compound & symmetry & system & theory & remark & result \\
\hline
Li2Sn(OH)6·2H2O & P21/c, no. 14 & - & r²SCAN+rVV10 & without LO-TO splitting & highest phonon wavenumber at q = 0 (without LO–TO splitting) 3544 1/cm \\
Cr4 F24 Nb1 Zr3 & Pm, no. 6 & - & r²SCAN+U and PBEsol+U & has imaginary modes & optical dielectric constant 2.35; refraction index 1.53; birefringence Δn 0.009; below-bandgap Fresnel reflectance 0.044; electronic polarisability 40.5 Å³ per formula unit; highest longitudinal-optic (LO) polar mode frequency 647 1/cm \\
AgAlO2 (silver aluminum oxide) & R3m, no. 160 & - & r2SCAN & - & powder SHG coefficient 18.7 pm/V; maximum second-order NLO coefficient d for co-polarized fundamental and SH waves 27.0 pm/V; Miller δ 0.272 pm/V \\
As4 Hf2 Pd4 Ti1 & Pm, no. 6 & hole carriers & HSE06+SOC & - & 900 K Seebeck coefficient when doped to 1e+18 carriers per cubic centimeter 14 uV/K; 900 K Seebeck coefficient when doped to 1e+19 carriers per cubic centimeter 15 uV/K; 900 K Seebeck coefficient when doped to 1e+20 carriers per cubic centimeter 25 uV/K; 900 K Seebeck coefficient when doped to 1e+21 carriers per cubic centimeter 60 uV/K \\